| Compound | Case | Method | Remark | Quadrupole coupling C_Q of ¹⁷O [MHz] |
|---|---|---|---|---|
| a-InGaZnO4 at a low density of 5.24 g/cm³ | O atom (bonded to 1 In, 1 Ga and 1 Zn; 3.70 Å from the defect) at interstitial H (charge +1; as a hydroxyl; nearest metals Zn at 2.5 Å, In at 2.7 Å, Ga at 3.2 Å, Ga at 3.4 Å and Zn at 3.5 Å) | LAK on r²SCAN geometries | such values missed their lab check; a learned potential made the glass | 4.63 |